Compound; Symmetry; Functional; Calculated band gap [eV]
Ca2Zr7O16; P1; hybrid DFT (HSE06); 5.4